Simulation summary

Q: What does r²SCAN+rVV10 give for the band of the Hf-Cl stretch of Cl bonded to Hf (mixed with the motion of the slab's own bonds; the lower in wavenumber of 2 such; 2 modes per cell) at the reacting site before the step HfCl3* → HfCl2* + Cl* (earlier: HfCl4 dissociates at its bond to Cl) on bare buckled-dimer Si(100)-p(2×2) surface (1.2 nm² surface cell) (remark: not checked against measurements; less sure, as it couples to atoms that were held)?
A: The infrared intensity (per cell, field normal to the surface) is 3.1 km/mol.

Task: estimate the RPBE//r²SCAN+rVV10 result for the reaction Al(OCH3)3* + 3 H* (on O) → Al vacancy holding 3 H + Al(OCH3)3(g) at a top Al atom (originally bonded to 3 O) on bare alpha-Al2O3(0001) (1.37 nm² supercell) (remark: not checked against measurements).
Answer: desorption energy of the etch product 5.13 eV

Task: estimate the G0W0 from r²SCAN + r²SCAN relaxation energies result for Sn on Mg's site in MgZnO2 [Pmc21] (an ordered alloy) (remark: an unsure finite-size correction; a charge may not be stable; the host's gap may be too narrow; not converged with the cell's size; not checked against measurements).
Answer: transition level above valence band (+2/+1) 3.27 eV

Task: estimate the HISS result for Si substituting for Hf near the a-HfO2/a-In3GaZn2O8 interface (distance to interface 1 = 0.2 Å, in a-In3GaZn2O8, O coordination number 6) (remark: one site in one model; a metastable level in HSE06; the glass itself may hold the carrier; includes a wider rearrangement of the stack; the same calculation in HSE06 missed its lab check).
Answer: transition level above valence band of amorphous In3GaZn2O8 (+1/0) 0.95 eV

Task: estimate the optB88-vdW//rev-vdW-DF2 result for the reaction CoCp(CO)2* → CoCp(CO)* + CO* on Si-terminated CoSi2(111) precovered with 8.1 H per nm² (supercell area of 1.49 nm²) (remark: the same calculation in rev-vdW-DF2 missed its lab check on clean surfaces' barriers; the layer has a lower arrangement that the search missed).
Answer: activation barrier from the adsorbed reactant 0.70 eV and energy of the transition state relative to the gas-phase reactant -0.91 eV

Q: What does HSE06 on r²SCAN geometries give for Zn2SnO4 (P4122) with 12.5% Zr substitution for Sn (1.5×10²¹ cm⁻³) (neutral dopants in a periodic supercell, undoped r2SCAN lattice parameters, without SOC) (remark: not checked against measurements)?
A: The number of free carriers per dopant in the host's bands is 0.00, the calculated band gap of the undoped host is 3.226 eV and the calculated gap between the doped cell's filled and empty bands (at the sampled k-points) is 3.371 eV.

Q: What does binary-encounter-Bethe (BEB) theory on G0W0 levels//ωB97X-D3(BJ) give for gaseous Zn(CF3) (name: (trifluoromethyl)zinc) (remark: not checked against measurements)?
A: The total electron-impact ionization cross section at 70 eV is 7.98 Å², the total electron-impact ionization cross section at 100 eV is 8.45 Å², the total electron-impact ionization cross section at 200 eV is 7.81 Å², the total electron-impact ionization cross section at 500 eV is 5.36 Å² and the total electron-impact ionization cross section at 1000 eV is 3.50 Å².

Q: What does r²SCAN+rVV10 give for a single Cu adatom at an A step (with a square microfacet) of Mg(0001) (remark: this method missed its lab check on metal adatoms; one such structure, met by chance)?
A: The adsorption energy from the free atom, once it has entered or rearranged the surface is -3.611 eV.